First-principles data

When a 2D slab of AlNbN2Br2 in Pm (number of layers: 1) is calculated with r²SCAN (remark: doubtful), the conduction band minimum below the vacuum level is 4.32 eV.

We ran LDA on the (110) chalcopyrite CuGaSe2 surface (d_slab = 6.0 Å) and found that its conduction band minimum below the vacuum level is 4.70 eV. As measured, CuGaSe2 (I-42d) has an electron affinity of 4 eV.

We ran HSE06@PBE on the (100) ZrSiO4 surface in I-4m2 (d_slab = 5.6 Å) and found that its conduction band minimum below the vacuum level is 2.16 eV.

We ran PBE+D3 on the (010) InGa2Al2As5 surface in Cm (d_slab = 8.2 Å) and found that its conduction band minimum below the vacuum level is 3.95 eV.

We ran LDA on the (100) GeSiO4 surface in P-421m (d_slab = 6.5 Å) and found that its conduction band minimum below the vacuum level is 5.63 eV.

We ran rev-vdW-DF2 on the (110) rock-salt LuN surface (d_slab = 10.1 Å) and found that its conduction band minimum below the vacuum level is 2.77 eV.

When a 2D slab of W3TeSe5 is calculated with HSE06+D3(BJ)-ATM (remark: doubtful), the conduction band minimum below the vacuum level is 3.16 eV.

When the (10-10) CsCaBr3 surface in P63/mmc (d_slab = 6.7 Å) is calculated with LDA, the conduction band minimum below the vacuum level is 2.10 eV.

We ran vdW-DF on a 2D slab of InGaS2 in R3m (number of layers: 1) (remark: doubtful) and found that its conduction band minimum below the vacuum level is 4.45 eV.

When the (11-20) TlIn2P3 surface in P3m1 (d_slab = 6.3 Å) is calculated with PBE, the conduction band minimum below the vacuum level is 4.38 eV.

We ran LDA on a sheet of Sb4S3Se3 in Pm (1 layer) (remark: doubtful) and found that its conduction band minimum below the vacuum level is 4.58 eV.

We ran r²SCAN on the (010) In2Al2N3P surface in Cm (d_slab = 3.5 Å) and found that its conduction band minimum below the vacuum level is 3.53 eV.